Computed values

Calculations on Ar at a vacancy trap on the Ti sublattice of TiAl in P4/mmm (Ar with 4 Ti and 8 Al neighbors) with DFT-r2SCAN (remark: run without spin, though r2SCAN would give the crystal moments) yield a net Bader charge of argon of -0.32 e and a Bader atomic volume of argon of 17.0 Å³.
Calculations on one additional Ar atom incorporated in an amorphous MoN matrix (in one cell, at the highest saddle of the easiest endless path, with nearby atoms Mo 2.30, N 2.39, N 2.42, Mo 2.50, N 2.51 Å away) with DFT-r2SCAN (remark: a learned potential made the glass) yield a QTAIM charge on Ar of -0.08 e, an approximate V̄_Ar per atom of 23.3 Å³ and a largest single-atom displacement in the host matrix (species: Mo) of 1.83 angstrom.